| Compound | Space group | Case | Theory | Remark | Result |
|---|---|---|---|---|---|
| atomic Sc adlayer on Al/Sc-terminated Al3Sc(111) | - | 1.16 nm² cell | optB88-vdW//rev-vdW-DF2 | not checked against measurements; at best metastable in rev-vdW-DF2; lies above a mixture of thinner and denser layers in rev-vdW-DF2; the program warned about an electronic state | mean formation energy per adsorbate (12.1 per nm², against Sc(s)) 0.19 eV |
| wurtzite ZnO | P63mc | Cu on Zn's site next to interstitial H, in its lowest form at each charge | DD-r2SCAN | not checked against measurements | relaxation volume (charge +1, Fermi level at the valence band top) 7.7 Å³; relaxation volume (charge +1, Fermi level at the conduction band bottom) 10.2 Å³; slope of the formation energy with tensile biaxial strain in the (001) plane (charge +1, Fermi level at the valence band top) -154 meV/%; slope of the formation energy with tensile strain under uniaxial stress along [100] (charge +1, Fermi level at the valence band top, minimum over orientations) -42 meV/%; slope of the formation energy with tensile strain under uniaxial stress along [100] (charge +1, Fermi level at the valence band top, maximum over orientations) -42 meV/% |
| porous OSG low-k dielectric (SiCOH) with Si:CH3 = 3:2 (represented by Si27C18O45H54) | - | reaction Si-CH3 + HF → Si-F + CH4 of one molecule with one Si-CH3 bond, at one 1.83 Å bond picked as typical, with the attacked Si bonded to 3 O and 1 C, and the leaving C to 3 H and 1 Si at angles of 110°, 110° and 112° to the bond | r2SCAN+rVV10 | barely checked against measurements; the glass is a bond-switching model; probably about 0.2 eV too low, to judge by coupled cluster on molecules | transition-state energy (relative to the free gas and the empty glass) 1.42 eV; activation barrier (from the molecule's lowest state beside the bond) 1.86 eV |
| gas-phase dissociation LuMe3 → LuMe2 + CH3 | - | - | r2SCAN-D4//ωB97X-D3(BJ) | not checked against measurements | bond dissociation energy at 0 K 2.63 eV |
| GaAs | - | Cr-for-Ga substitution (Cr(Ga)), charge -1, 4 unpaired electrons, no free-carrier scattering, 1e20 defects/cm³, 300 K, relaxation-time approximation | r2SCAN + T-matrix and Boltzmann transport | this method missed its lab check on dopants that give free carriers; the defect's scattering is probably a little low; leaves out scattering by the defect's spin or reorientation; rough, as its electronic state depends on the k-points; sensitive to a small gap between the defect's levels | phonon frequency (below which 50% of the heat is carried) 2.7 THz; phonon mean free path (below which 50% of the heat is carried) 49 nm |
| bixbyite In2O3 | Ia-3 | Y-for-In substitution (Y(In)), charge +1, spin 1/2, on the In site with 6 O at a mean 2.19 Å, about C2 symmetry, nucleus: In with 6 O at 2.12 to 2.26 Å, 2.26 Å from the atom with the most spin, mean of 2 alike | r2SCAN on HSE06 geometries | the isotropic part lacks core polarization | isotropic ¹¹⁵In hyperfine coupling a -51.6 MHz; axial ¹¹⁵In hyperfine coupling b (A∥ = a + 2b) -1.38 MHz |
| *CHCCHCCCHCHO → *CHCCHCCCHCO + *H over Ru(10-11) | - | - | RPBE//rev-vdW-DF2 | not checked against measurements | reaction energy (each species adsorbed separately) -0.55 eV |
| Si(100)-(2×1) with H-Si-Si-H surface dimers (one H per dimer atom) | - | reaction Si-H* + Ru(cymene)(chd) → Si-Ru(cymene)(chd·H)* (Ru(cymene)(chd) = (1,3-cyclohexadiene)(p-cymene)ruthenium), 1.18 nm² cell | HSE06-D3(BJ)//r2SCAN+rVV10 | r2SCAN+rVV10 missed its lab check on barriers; a lower path may exist; crowded by its periodic images; the saddle covers only part of the step | activation barrier (from the adsorbed state) 1.62 eV |
| a-Si3N4 with an areal density of 4.3 per nm² for NH2 and 4.3 per nm² for NH | - | reaction Mo(CO)6 → Mo(CO)5* + CO at a full inhibitor layer of butanoic acid (bound by nPrCOOH + NH2* → C4H7O2* + NH3; 4.3 per nm²), less one molecule per cell,, 1.16 nm² cell, gas at 10 Pa | transition-state theory on rev-vdW-DF2//r2SCAN+rVV10 | not checked against measurements; an unconfirmed saddle; its edge-sharing tetrahedra may be unusually reactive; one patch of a glass that a learned potential made; the separated products may be too high; the slab has a lower form; with estimated vibrations | log10 of the net rate per site in s⁻¹, ignoring competing reactions (150 °C) -16.6; log10 of the net rate per site in s⁻¹, ignoring competing reactions (250 °C) -13.5; log10 of the net rate per site in s⁻¹, ignoring competing reactions (350 °C) -11.3 |
| Dy2O3 | Ia-3 | N in an interstitial position (N(i)) | HSE06 | a lower state may be missing; a further charge may be stable; this method missed its lab check | highest stable charge 3 e |
| AlN | - | Ge-for-Al substitution (Ge(Al)), net spin 0 μB at charge +1 and 1 μB at charge 0 | HISS | one charge is never the lowest (negative U); this method missed its lab check | transition level above valence band (+1/0) 5.93 eV; transition level below conduction band (+1/0) 0.69 eV |
| hydrogenated amorphous silicon carbon nitride (SiCN:H) with 21 at.% H (model composition Si46N32C26H28) | - | one Ar atom, at one cell's bottleneck, in a ring of 9 Si, 4 C and 5 N atoms, centred 1.34 Å from the nearest atom of the undisturbed glass, closest contact Ar to H 2.05 Å | r2SCAN+rVV10 | the glass is a bond-switching model | length of the hop over the barrier 6.0 Å; largest net move of an atom of the glass in the hop over the barrier 0.4 Å; barrier of that single hop from its shallower side (at coarser settings) 1.78 eV; barrier of that single hop from its deeper side (at coarser settings) 2.58 eV |